First-principles data

formula & functional & remark & reaction energy at infinite separation of the adsorbed species [eV] \\
\hline
c-[CCHCHCHCH]* → CHCHCHCCH* on Ru(10-11) & RPBE//rev-vdW-DF2 & not checked against measurements & -0.42 \\